crystal; space group; method; cell volume per atom [Å3/atom]
Fe₅NiGa₂; I4/mmm; CHGNet 0.3.0 (machine-learned potential); 12